{"compound": "stibnite Sb2S3", "space_group": "Pnma", "system": "La on Sb's site, on the 4c site with 6 S neighbours at a mean 2.84 Å", "method": "DD-RSH-CAM", "remark": "this charge state isn't settled", "d_min(La–S), q = +2 [Å]": 2.85, "off-centre displacement of the La atom at charge +2 [Å]": 0.75, "d_min(La–S), q = 0 [Å]": 2.88, "off-centre displacement of the La atom at charge 0 [Å]": 0.54, "d_min(La–S), q = -2 [Å]": 2.87, "off-centre displacement of the La atom at charge -2 [Å]": 0.59}